Simulation summary

MACE-MPA-0 (machine-learned potential) run on MoCrN (P4/nmm) finished: polycrystalline shear modulus in the Voigt-Reuss-Hill approximation = 89.65 GPa, Young's modulus (Voigt–Reuss–Hill average) = 242.2 GPa, C11 = 419.5 GPa, C12 = 279.4 GPa, C13 = 169.8 GPa, C33 = 383.8 GPa